DFT results

compound, symmetry, functional, specific heat at constant volume at 298 K [kJ/(kg K)]
Ce2N2Se, P-3m1, r2SCAN meta-GGA, 0.280